First-principles data

compound, space group, case, theory, remark, result
C20H28N8Na2NiO6, "P-1, No. 2", "(001) slab, N (out of CN) termination above a half-occupied layer of H, C (out of CN), a half-occupied layer of H, C, N (out of CN), a half-occupied layer of H, H, C, N, C (out of CN) and H, from the bulk band edges", hybrid DFT (HSE06), -, ionization potential (IP) 6.06 eV
palladium platinum telluride PdPtTe, "C2/m, No. 12", -, r²SCAN+rVV10, -, E_f -0.19 eV per atom
chalcopyrite-type CuPN2, -, nitrogen monovacancy (V_N), r²SCAN with HSE06 band edges, further charges may be stable, number of unpaired electrons in the 0 charge state 1; number of unpaired electrons in the -1 charge state 0.00
dysprosium nickel phosphide DyNiP, "P6_3/mmc, No. 194", "(10-10) slab, a half-occupied layer of Dy termination above NiP", DFT (r2SCAN), -, E_surf 2.01 J m-2
cesium uranium oxide Cs2UO4, "I4/mmm, No. 139", "cesium vacancy (V_Cs) diffusion, ion charge: 1, path: the easiest", HSE06 on a learned potential's paths, -, migration barrier 0.92 eV
lithium titanium fluoride LiTiF5, "C2/c, No. 15", lithium self-interstitial (Li_i), r²SCAN with HSE06 band edges, "further charges may be stable; Its formation energy is below zero at every Fermi level, so either the crystal takes up this defect in bulk, or a competing phase that would limit it isn't listed", ZPL energy for hole capture by the 0 charge state 4.42 eV; Franck–Condon shift for hole capture at charge 0 1.44 eV; mean phonon energy Eph for capture of a hole by the 0 charge state 76 meV; lower limit of the Huang-Rhys parameter for hole capture at q = 0 19.0; classical barrier ΔEb for non-radiative hole capture in the 0 charge state 1.54 eV; peak emission energy Eem for hole capture at charge 0 (if radiative) 2.98 eV
Pt-In compound Pt3In7, "Im-3m, No. 229", "(111) slab, In termination above Pt3In3", DFT (r2SCAN), -, perpendicular relaxation of the outermost indium atoms away from the slab's central plane -0.35 Å
zincblende SiC, -, "hydrogen at an interstitial site (H_i), growth conditions giving the lowest defect formation energy", r²SCAN with HSE06 band edges, -, formation energy for EF in the middle of the band gap 2.40 eV